Computed values

Compound	Space group	Method	Remark	Formation energy referenced to the C2/m phases of LiN$_3$ and NaN$_3$ [meV/atom]
Na$_3$LiN$_{12}$	C2/m	BLYP+D3	doubtful: it includes the strain energy of another functional's geometry	9.057